[r2SCAN+rVV10] monoclinic CdSnSiO5 [C2/c], neutral Si antisite on the Sn site (Si_Sn), 48-atom cell, from the pure elements: formation energy = -2.3 eV
[SevenNet-0 (machine-learned potential)] rhombohedral scandium zinc aluminum oxide (ScZn3AlO6) [R3m], neutral Al antisite on the Zn site (Al_Zn) (site 2 of 3), 33-atom cell, from the pure elements: formation energy = -2.7 eV
[r2SCAN+D3(BJ)] orthorhombic titanium molybdenum niobium sulfide (TiMo2NbS8) [Imm2], neutral O interstitial defect (O_i), 24-atom cell, from the pure elements: formation energy = -0.6 eV
[DFT (PBEsol)] tetragonal Sr-Ag-Al-Sn compound Sr2Ag3AlSn4 [P-4m2], neutral Ag vacancy (V_Ag) (5-fold site), 30-atom cell, from the pure elements: formation energy = 0.5 eV
[DFT (r2SCAN)] TiTaMo2 [P4/mmm], neutral Ta vacancy, 32-atom cell, from the pure elements: formation energy = 3.7 eV
[DFT (r2SCAN)] monoclinic magnesium pyrovanadate [C2/m], neutral O vacancy (Vac_O) (4-fold site), 33-atom cell, from the pure elements: formation energy = 4.4 eV
[SOGGA11] triclinic ordered PbS0.625Se0.375 [P-1], neutral H interstitial defect (H_i), 32-atom cell, from the pure elements (remark: doubtful: it includes the strain energy of another functional's geometry): formation energy = 1.3 eV
[DFT (PBEsol)] Ti2WTa2C5 [R3m], neutral Ti-on-W antisite, 40-atom cell, from the pure elements: formation energy = -2.5 eV
[hybrid DFT (HSE06)] hexagonal Hf4ZnN2S [P-6m2], neutral N vacancy (V_N), 32-atom cell, from the pure elements (remark: doubtful: it includes the strain energy of another functional's geometry): formation energy = 4.0 eV
[hybrid DFT (HSE06)] tetragonal indium gallium aluminum nitride (InGa6AlN8) [P-4m2], neutral In antisite on the Ga site (In_Ga) (site 1 of 2), 32-atom cell, from the pure elements (remark: doubtful: it includes the strain energy of another functional's geometry): formation energy = 1.6 eV
[hybrid DFT (HSE06)] Ga8P3As5 [R3m], neutral O interstitial, 48-atom cell, from the pure elements (remark: doubtful: it includes the strain energy of another functional's geometry): formation energy = -1.4 eV
[DFT (PBEsol)] orthorhombic Ta-Nb-Ir compound TaNb14Ir [Cmmm], neutral Nb vacancy (V_Nb) (site 6 of 6), 32-atom cell, from the pure elements: formation energy = 3.2 eV
[PET-OMat-S (machine-learned potential)] orthorhombic strontium gold germanide (Sr2AuGe3) [Fmmm], neutral Au vacancy (V_Au), 24-atom cell, from the pure elements: formation energy = 1.1 eV
[OFR2] monoclinic Hf3Nb4C2N5 [Cm], neutral N vacancy (V_N) (site 3 of 5), 42-atom cell, from the pure elements (remark: doubtful: it includes the strain energy of another functional's geometry): formation energy = 3.3 eV
[hybrid DFT (HSE06)] tetragonal ordered Cd0.8Hg0.2Te [I-4m2], neutral Hg antisite on the Cd site (Hg_Cd) (site 1 of 2), 30-atom cell, from the pure elements (remark: doubtful: it includes the strain energy of another functional's geometry): formation energy = 0.6 eV
[DFT (r2SCAN)] SnSiGe2 [P1], neutral Sn-on-Si antisite (site 4 of 4), 32-atom cell, from the pure elements: formation energy = 0.1 eV